Computed values

At the HSE06+D3(BJ) level, a 2D slab of monoclinic SeTe₃W₂ [Pm] (1-layer) (remark: doubtful: it includes the strain energy of another functional's geometry) shows a ΔEf of 0.0 eV atom⁻¹. According to HSE06, Y2ScIrGa3Sn2 [Amm2] has a ΔEf of -0.8 eV atom⁻¹. At the r2SCAN level, Sr3Mg2Al4 [C2/m] (remark: doubtful: it includes the strain energy of another functional's geometry) shows a ΔEf of -0.2 eV atom⁻¹. According to r2SCAN, tetragonal Co₂InTi₂ [P4/mbm] has a ΔEf of -0.3 eV atom⁻¹. At the LDA level, a 2D slab of monoclinic AlCrSe₃ [P2₁/m] (1-layer) (remark: doubtful: it includes the strain energy of another functional's geometry) shows a ΔEf of -0.5 eV atom⁻¹. According to MS0, monoclinic CGe₁₁ [C2] (remark: doubtful: it includes the strain energy of another functional's geometry) has a ΔEf of 0.4 eV atom⁻¹. According to r²SCAN+rVV10, triclinic CoO₁₂Te₄Zn₃ [P1̄] has a ΔEf of -1.3 eV atom⁻¹. At the r2SCAN level, Nb2Te3 [C2/m] (remark: doubtful: it includes the strain energy of another functional's geometry) shows a ΔEf of -0.5 eV atom⁻¹. At the MS1 level, NbSe2Br2 [C2/m] (remark: doubtful: it includes the strain energy of another functional's geometry) shows a ΔEf of -0.8 eV atom⁻¹. At the PBEsol level, Hf6Si2P [P-62m] shows a ΔEf of -0.9 eV atom⁻¹. At the GAM level, orthorhombic In₂Sn₅ [Immm] (remark: doubtful: it includes the strain energy of another functional's geometry) shows a ΔEf of 0.1 eV atom⁻¹. According to vdW-DF-cx, a sheet of TlCl2Br [Cm] (1 layer) (remark: doubtful: it includes the strain energy of another functional's geometry) has a ΔEf of -0.7 eV atom⁻¹.